First-principles data

When the etch step (*Si)SiI3 + HI(g) → *SiH + SiI4(g) (HI breaking the last Si-Si back bond) on Si(111), with one H on each top Si atom (1.15 nm² cell) is calculated with RPBE//r2SCAN+rVV10 (remark: not checked against measurements), the E_ads of the reactant (negative if bound) is 0.07 eV and the ΔE (separated reactants → separated products) is -1.09 eV.